Simulation summary

Formula  System  Method  Remark  Result
amorphous InZnO_x (In/Zn = 1/1)  In atom (bonded to 5 O; 2.83 Å from the defect) at interstitial H (charge -1; as H on metal; nearest metals Zn at 1.7 Å, Zn at 1.8 Å, In at 2.8 Å, Zn at 2.9 Å and Zn at 3.1 Å)  r2SCAN meta-GGA  such values missed their lab check, which had only other elements; a learned potential made the glass; usually not the lowest form at this charge; the sign means little, as η is near 1  quadrupole coupling constant C_Q of ¹¹⁵In -170 MHz; electric-field-gradient (EFG) asymmetry η 0.98
amorphous phase of InGaZnO4 (270 K/ps quench)  In atom (bonded to 6 O; 3.41 Å from the defect) at an O vacancy (charge 0; the missing O was bonded to 1 In, 1 Ga and 2 Zn; nearest metals Zn at 1.7 Å, Zn at 1.7 Å, Ga at 1.7 Å, In at 2.4 Å and In at 3.4 Å)  r2SCAN meta-GGA  such values missed their lab check, which had only other elements; a learned potential made the glass; includes a lasting rearrangement of the glass  quadrupole coupling constant C_Q of ¹¹⁵In -197 MHz; electric-field-gradient (EFG) asymmetry η 0.62
amorphous indium gallium zinc oxide with an atomic ratio of In:Ga:Zn = 4:2:3  In atom (bonded to 4 O at 1.98 to 2.12 Å), sample 2, generated by quenching, no defect introduced  HSE06 on r²SCAN geometries  such values missed their lab check, which had only other elements; a learned potential made the glass  quadrupole coupling constant C_Q of ¹¹⁵In -382 MHz
amorphous In2O3 (a-In2O3)  In atom (bonded to 6 O at 2.05 to 2.54 Å), sample 3, generated by quenching, no defect introduced  LAK on r²SCAN geometries  such values missed their lab check, which had only other elements; a learned potential made the glass  quadrupole coupling constant C_Q of ¹¹⁵In 297 MHz
amorphous InZnO_x (In/Zn = 2/1)  In atom (bonded to 6 O at 2.11 to 2.40 Å), sample 2, generated by quenching, no defect introduced  LAK on r²SCAN geometries  such values missed their lab check, which had only other elements; a learned potential made the glass  quadrupole coupling constant C_Q of ¹¹⁵In -183 MHz
amorphous indium gallium zinc oxide with an atomic ratio of In:Ga:Zn = 5:1:3  In atom (bonded to 6 O; 3.87 Å from the defect) at an O vacancy holding one H (charge +1; as H on metal; the missing O was bonded to 2 In and 1 Zn; nearest metals In at 2.1 Å, In at 2.1 Å, Zn at 2.2 Å, In at 3.2 Å and Zn at 3.2 Å)  LAK on r²SCAN geometries  such values missed their lab check, which had only other elements; a learned potential made the glass  quadrupole coupling constant C_Q of ¹¹⁵In 166 MHz
amorphous In-Ga-Zn oxide (In:Ga:Zn = 10:1:1)  In atom (bonded to 5 O at 2.05 to 2.17 Å), defect-free, quenched sample 3  HSE06 on r²SCAN geometries  such values missed their lab check, which had only other elements; a learned potential made the glass  quadrupole coupling constant C_Q of ¹¹⁵In 298 MHz
amorphous indium gallium zinc oxide with an atomic ratio of In:Ga:Zn = 2:1:1  In atom (with a share of the trapped electrons; neighbours O at 2.07, 2.16 and 2.28 Å; nearest metal In at 3.08 Å; 2.8 Å from the defect) at an O vacancy holding one H (charge -1; as H on metal; the missing O was bonded to 3 In and 1 Zn; nearest metals Zn at 1.8 Å, In at 2.2 Å, In at 2.7 Å, In at 2.8 Å and In at 3.4 Å)  LAK on r²SCAN geometries  such values missed their lab check, which had only other elements; a learned potential made the glass; it may ionize in a larger cell; metals trap two of the electrons, and in HSE06 such forms are almost never as stable as charge +1  quadrupole coupling constant C_Q of ¹¹⁵In 282 MHz; electric-field-gradient (EFG) asymmetry η 0.68
amorphous indium gallium zinc oxide with an atomic ratio of In:Ga:Zn = 4:1:1  In atom (bonded to 6 O; 3.38 Å from the defect) at interstitial H (charge -1; as a hydroxyl; nearest metals In at 2.4 Å, In at 2.5 Å, In at 2.8 Å, In at 2.9 Å and In at 2.9 Å)  LAK on r²SCAN geometries  such values missed their lab check, which had only other elements; a learned potential made the glass; it may ionize in a larger cell; metals trap two of the electrons, and in HSE06 such forms are almost never as stable as charge +1; includes a lasting rearrangement of the glass; the sign means little, as η is near 1  quadrupole coupling constant C_Q of ¹¹⁵In 147 MHz
amorphous indium gallium zinc oxide with an atomic ratio of In:Ga:Zn = 3:1:1  In atom (bonded to 5 O; 3.94 Å from the defect) at an O vacancy holding one H (charge +1; as H on metal; the missing O was bonded to 2 In and 1 Ga; nearest metals Ga at 1.6 Å, In at 2.2 Å, In at 2.6 Å, In at 3.2 Å and In at 3.6 Å)  LAK on r²SCAN geometries  such values missed their lab check, which had only other elements; a learned potential made the glass  quadrupole coupling constant C_Q of ¹¹⁵In 228 MHz
amorphous InZnO_x (In/Zn = 5/1)  In atom (bonded to 5 O; 3.69 Å from the defect) at an O vacancy (charge 0; the missing O was bonded to 3 In and 1 Zn; nearest metals In at 1.8 Å, Zn at 2.4 Å, In at 2.6 Å, In at 2.7 Å and In at 3.0 Å)  LAK on r²SCAN geometries  such values missed their lab check, which had only other elements; a learned potential made the glass; it may ionize in a larger cell  quadrupole coupling constant C_Q of ¹¹⁵In 150 MHz
amorphous indium gallium zinc oxide with an atomic ratio of In:Ga:Zn = 1:1:2  In atom (bonded to 5 O and 1 H; to 5 O without the defect; 1.91 Å from the defect) at interstitial H (charge -1; as H on metal; nearest metals Zn at 1.7 Å, In at 1.9 Å, Zn at 3.2 Å, Ga at 3.3 Å and Ga at 3.3 Å)  HSE06 on r²SCAN geometries  such values missed their lab check, which had only other elements; a learned potential made the glass; usually not the lowest form at this charge  quadrupole coupling constant C_Q of ¹¹⁵In 165 MHz
amorphous InGaO_x (In/Ga = 2/1)  In atom (bonded to 6 O at 2.11 to 2.18 Å), sample 2, generated by quenching, no defect introduced  HSE06 on r²SCAN geometries  such values missed their lab check, which had only other elements; a learned potential made the glass  quadrupole coupling constant C_Q of ¹¹⁵In 122 MHz
amorphous indium gallium zinc oxide with an atomic ratio of In:Ga:Zn = 2:1:2  In atom (with a share of the trapped electrons; neighbours O at 2.12, 2.19, 2.39 and 2.42 Å; nearest metal In at 3.10 Å; 1.85 Å from the defect) at an O vacancy (charge 0; the missing O was bonded to 3 In; nearest metals In at 1.8 Å, In at 1.9 Å, In at 2.5 Å, In at 3.2 Å and Zn at 3.5 Å)  LAK on r²SCAN geometries  such values missed their lab check, which had only other elements; a learned potential made the glass  quadrupole coupling constant C_Q of ¹¹⁵In 261 MHz; electric-field-gradient (EFG) asymmetry η 0.30
amorphous indium gallium zinc oxide with an atomic ratio of In:Ga:Zn = 5:1:6  In atom (bonded to 5 O; 3.70 Å from the defect) at interstitial H (charge +1; as a hydroxyl; nearest metals Zn at 2.5 Å, In at 2.5 Å, Ga at 2.6 Å, Zn at 2.7 Å and Zn at 3.0 Å)  HSE06 on r²SCAN geometries  such values missed their lab check, which had only other elements; a learned potential made the glass; includes a lasting rearrangement of the glass  quadrupole coupling constant C_Q of ¹¹⁵In -285 MHz
amorphous InZnO_x (In/Zn = 1/3)  In atom (bonded to 6 O; to 5 O without the defect; 2.72 Å from the defect) at an O vacancy (charge +2; the missing O was bonded to 2 In and 1 Zn; nearest metals In at 2.3 Å, Zn at 2.3 Å, In at 2.7 Å, Zn at 2.8 Å and Zn at 2.9 Å)  r2SCAN meta-GGA  such values missed their lab check, which had only other elements; a learned potential made the glass; the sign means little, as η is near 1  quadrupole coupling constant C_Q of ¹¹⁵In 261 MHz; electric-field-gradient (EFG) asymmetry η 0.95
amorphous indium gallium zinc oxide with an atomic ratio of In:Ga:Zn = 2:2:1  In atom (bonded to 6 O; 2.45 Å from the defect) at interstitial H (charge -1; as a hydroxyl; nearest metals Ga at 2.4 Å, In at 2.4 Å, Zn at 2.5 Å, Zn at 2.7 Å and In at 3.1 Å)  LAK on r²SCAN geometries  such values missed their lab check, which had only other elements; a learned potential made the glass; metals trap two of the electrons, and in HSE06 such forms are almost never as stable as charge +1; includes a lasting rearrangement of the glass  quadrupole coupling constant C_Q of ¹¹⁵In 196 MHz
amorphous InGaO_x (In/Ga = 1/1)  In atom (bonded to 5 O and 1 H; to 5 O without the defect; 1.98 Å from the defect) at interstitial H (charge -1; as H on metal; nearest metals In at 1.7 Å, In at 2.0 Å, Ga at 3.2 Å, Ga at 3.5 Å and In at 3.5 Å)  HSE06 on r²SCAN geometries  such values missed their lab check, which had only other elements; a learned potential made the glass; usually not the lowest form at this charge; includes a lasting rearrangement of the glass  quadrupole coupling constant C_Q of ¹¹⁵In -207 MHz
amorphous InGaO_x (In/Ga = 3/1)  In atom (bonded to 6 O at 2.11 to 2.34 Å), sample 3, generated by quenching, no defect introduced  HSE06 on r²SCAN geometries  such values missed their lab check, which had only other elements; a learned potential made the glass  quadrupole coupling constant C_Q of ¹¹⁵In -170 MHz
amorphous indium gallium zinc oxide with an atomic ratio of In:Ga:Zn = 3:2:1  In atom (with a share of the trapped electrons; neighbours O at 2.20, 2.22, 2.23, 2.41 and 2.61 Å; nearest metal Ga at 2.82 Å; 6.3 Å from the defect) at an O vacancy holding one H (charge -1; as H on metal; the missing O was bonded to 3 In and 1 Ga; nearest metals Ga at 2.0 Å, In at 2.3 Å, In at 2.3 Å, In at 2.8 Å and Zn at 3.5 Å)  r2SCAN meta-GGA  such values missed their lab check, which had only other elements; a learned potential made the glass; it may ionize in a larger cell; metals trap two of the electrons, and in HSE06 such forms are almost never as stable as charge +1; includes a lasting rearrangement of the glass  quadrupole coupling constant C_Q of ¹¹⁵In 226 MHz; electric-field-gradient (EFG) asymmetry η 0.75
amorphous In-Ga-Zn oxide (In:Ga:Zn = 1:3:6)  In atom (bonded to 6 O at 2.03 to 2.50 Å), defect-free, quenched sample 4  LAK on r²SCAN geometries  such values missed their lab check, which had only other elements; a learned potential made the glass  quadrupole coupling constant C_Q of ¹¹⁵In -375 MHz
amorphous indium gallium zinc oxide with an atomic ratio of In:Ga:Zn = 1:3:2  In atom (bonded to 5 O; 3.63 Å from the defect) at an O vacancy holding two H (charge +2; as one H on metal and a hydroxyl; the missing O was bonded to 2 Ga and 1 Zn; nearest metals Ga at 1.7 Å, Zn at 1.9 Å, Ga at 2.5 Å, Ga at 3.1 Å and In at 3.5 Å)  LAK on r²SCAN geometries  such values missed their lab check, which had only other elements; a learned potential made the glass  quadrupole coupling constant C_Q of ¹¹⁵In 233 MHz
amorphous In-Ga-Zn oxide (In:Ga:Zn = 3:1:2)  In atom (bonded to 5 O; to 4 O without the defect; 3.99 Å from the defect) at an O vacancy holding one H (charge -1; as H on metal; the missing O was bonded to 3 In and 1 Zn; nearest metals Zn at 1.7 Å, In at 2.1 Å, In at 2.4 Å, In at 2.5 Å and In at 3.5 Å)  HSE06 on r²SCAN geometries  such values missed their lab check, which had only other elements; a learned potential made the glass; it may ionize in a larger cell; metals trap two of the electrons, and in HSE06 such forms are almost never as stable as charge +1  quadrupole coupling constant C_Q of ¹¹⁵In -218 MHz
amorphous indium gallium zinc oxide with an atomic ratio of In:Ga:Zn = 1:1:4  In atom (bonded to 5 O at 2.10 to 2.27 Å), sample 3, generated by quenching, no defect introduced  HSE06 on r²SCAN geometries  such values missed their lab check, which had only other elements; a learned potential made the glass  quadrupole coupling constant C_Q of ¹¹⁵In -111 MHz